DFT results

We ran r2SCAN+rVV10 on polar orthorhombic (Pca21) ZrO2 with Y on 6.25% of the cation sites and compensating vacancies on 1.56% of the O sites (clamped to the polar phase's (001) plane at -1% biaxial strain, in its own lowest orientation, one quasi-random Zr30Y2O63 cell) (remark: not checked against measurements) and found that its energy above the polar Pca2_1 film is 0.0 meV per formula unit.
We ran RPBE on rescaled rev-vdW-DF2 geometries on subsurface C_i beneath Co/Si-terminated CoSi(100) (1.3 C atoms/nm², lowest-energy site within 2.15 Å below the surface) (remark: the same calculation in rev-vdW-DF2 missed its lab check on pure metals) and found that its ΔE vs. C(ads) is 0.72 eV.